crystal, symmetry, system, method, result
Cu3SbTe, P4/nmm, (001) surface, r2SCAN, work function Φ 4.80 eV
K4Cu2Te2S, No. 15, -, r2SCAN, enthalpy of formation -0.89 eV atom⁻¹